{"formula": "Zn₅CdTl₄Te₈", "sg": "C2", "xc": "DFT-r2SCAN", "magnetic moment [μB per atom]": 0.00}
{"formula": "Ag₄SrBa", "sg": "P6/mmm", "xc": "DFT-r2SCAN", "magnetic moment [μB per atom]": 0.00}
{"formula": "Rh₂Y₂O₇", "sg": "Fd-3m", "xc": "revTPSS", "remark": "the magnetic order is undecided", "magnetic moment [μB per atom]": 0.18}
{"formula": "MgSi₄C₄", "sg": "P6₃/mmc", "xc": "DFT-HSE06", "magnetic moment [μB per atom]": 0.00}
{"formula": "MgBi₂Lu₆NaTe₆", "sg": "P3m1", "xc": "DFT-r2SCAN", "magnetic moment [μB per atom]": 0.00}
{"formula": "Bi₂InRh₃", "sg": "P-6", "xc": "rev-vdW-DF2", "magnetic moment [μB per atom]": 0.00}
{"formula": "CoCuO₂", "sg": "P4₂/mmc", "xc": "r²SCAN+U", "magnetic moment [μB per atom]": 0.00}
{"formula": "V₂NH", "sg": "R-3m", "xc": "DFT-r2SCAN", "magnetic moment [μB per atom]": 0.00}
{"formula": "TaO₅As", "sg": "Cc", "xc": "DFT-r2SCAN", "magnetic moment [μB per atom]": 0.00}
{"formula": "Bi₈SiF₆", "sg": "C2/c", "xc": "DFT-r2SCAN", "magnetic moment [μB per atom]": 0.00}
{"formula": "Zn₂Cu₄Ca", "sg": "Pnma", "xc": "DFT-r2SCAN", "magnetic moment [μB per atom]": 0.00}
{"formula": "CdBiI₂", "sg": "P-3m1", "xc": "r²SCAN+rVV10", "magnetic moment [μB per atom]": 0.00}